| compound | space group | system | theory | calculated width of the largest electronic gap close to E$_F$ [eV] | calculated ε(lowest unoccupied) − ε(highest occupied) [eV] |
|---|---|---|---|---|---|
| SnSi$_2$Ge$_3$ | Cm | neutral Ge$_\text{Si}$ (site 3 of 4), calculated in a cell of 36 atoms | HSE06@PBE | 0.747 | 0.747 |